DFT results

Crystal & Space group & Case & Theory & Result \\
\hline
Sr$_{3}$PdCu & P2$_{1}$/m & (100) surface plane, slab thickness = 14.1 Å & r²SCAN+rVV10 & work function 3.11 eV \\
Rh$_{2}$AgSn$_{2}$ & - & (100) film, around 11 Å in thickness, indices relative to the ordered structure's axes, outermost Rh exchanged for Pd & HSE & computed band gap 0.00 eV \\